Computed values

At the PBE0-D3(BJ)//ωB97X-D3(BJ) level, an intermediate in the gas-phase ligand metathesis Ga(C<sub>2</sub>H<sub>5</sub>)<sub>3</sub> + BH<sub>3</sub> → GaH(C<sub>2</sub>H<sub>5</sub>)<sub>2</sub> + BH<sub>2</sub>CH<sub>2</sub>CH<sub>3</sub> (singlet state, old and new bonds both present) (remark: not checked against measurements) shows a 298 K enthalpy referenced to the isolated reactants of -134.4 kJ/mol.
At the r2SCAN-D4//ωB97X-D3(BJ) level, the product complex of the gas-phase protolysis Sc(N(CH3)2)3 + HCl → Sc(N(CH3)2)2Cl + HN(CH3)2 (singlet) (remark: not checked against measurements) shows a 298 K enthalpy referenced to the isolated reactants of -261.2 kJ/mol.
At the ωB97M-V//ωB97X-D3(BJ) level, the TaCl<sub>5</sub>···HN(CH<sub>3</sub>)<sub>2</sub> reactant complex on the gas-phase protonolysis pathway to Ta(N(CH<sub>3</sub>)<sub>2</sub>)Cl<sub>4</sub> + HCl (spin multiplicity 1) (remark: not checked against measurements) shows a 298 K enthalpy referenced to the isolated reactants of -131.7 kJ/mol.
At the PW6B95-D3(BJ)//ωB97X-D3(BJ) level, the reactant complex of the gas-phase reaction Mo(cyclo[CH2CHCHCHCHCHCH])(CO)2 + C6H5OH → MoH(cyclo[CH2CHCHCHCHCHCH])(OC6H5)(CO)2 (singlet; second reactant: a molecular model of a phenolic hydroxyl; surface modeled: an oxidised carbon mask, or a resist) (remark: not checked against measurements) shows a 298 K enthalpy referenced to the isolated reactants of -80.0 kJ/mol.
According to ωB97M-V//ωB97X-D3(BJ), the reactant complex of the gas-phase abstraction Pt(MeCp)(CH3)3 + H → Pt(cyclo[C(CH2)CHCHCHCH])(CH3)3 + H2 (doublet state) (remark: not checked against measurements) has a 298 K enthalpy referenced to the isolated reactants of 1.0 kJ/mol.
At the r2SCAN-D4//ωB97X-D3(BJ) level, an intermediate in the gas-phase addition of HCHO to MoO<sub>2</sub>I<sub>2</sub> to form Mo(HCOO)(OH)I<sub>2</sub> (singlet, whose only reacting bonds are the old H-C and the new C-O) (remark: not checked against measurements) shows a 298 K enthalpy referenced to the isolated reactants of -12.6 kJ/mol.
At the r2SCAN-D4//ωB97X-D3(BJ) level, the reactant complex of the gas-phase ligand exchange Ru(C2H5)Cp(CO)2 + AlCl3 → Ru(C2H5)Cl(CO)2 + AlCpCl2 (spin multiplicity 1) (remark: not checked against measurements) shows a 298 K enthalpy referenced to the isolated reactants of -52.0 kJ/mol.
According to PBE0-D3(BJ)//ωB97X-D3(BJ), an intermediate of the gas-phase ligand exchange Ir(acac)(CO)2 + Al(CH3)2Cl → IrCl(CO)2 + Al(acac)(CH3)2 (singlet, with both the old and the new bonds; acac: acetylacetonate) (remark: not checked against measurements) has a 298 K enthalpy referenced to the isolated reactants of -78.5 kJ/mol.
According to PW6B95-D3(BJ)//ωB97X-D3(BJ), the initial complex formed between RhCl(CO) and HCl in the gas phase before the oxidative-addition step that yields RhHCl<sub>2</sub>(CO) (spin multiplicity 3) (remark: not checked against measurements) has a 298 K enthalpy referenced to the isolated reactants of -42.4 kJ/mol.